{"formula": "ferric fluoride (FeF₃)", "sg": "P4₂/mnm", "xc": "r²SCAN+U", "mass per unit volume [g/cc]": 3.66, "ΔE vs. competing phases [meV atom⁻¹]": 40, "expt.": "FeF3 (R-3c): density 3.52 g/cm³ (293 K)"}
{"formula": "LiMn₃Co₃P₄", "sg": "P6̄m2", "xc": "LDA", "average volume per atom [Å3/atom]": 10.8}